Simulation summary

A Ga atom (bonded to 4 O at 1.80 to 1.89 Å) (the higher in coupling of 2 such) in a-InGaZnO4 model prepared by cooling at 270 K/ps (no defects, quench #5) was studied in LAK on r2SCAN geometries (remark: such values missed their lab check; a learned potential made the glass; the sign means little, as η is near 1), where its ⁷¹Ga NMR quadrupolar coupling parameter C_Q equals 17.2 MHz.